Calculated properties

compound & symmetry & theory & magnetic moment [μB per atom] \\
\hline
BaBe$_2$P$_2$ & Pnma & DFT (PBE) & 0.00 \\
CoRhPd$_6$ & Fm$\bar{3}$m & r2SCAN meta-GGA & 0.62 \\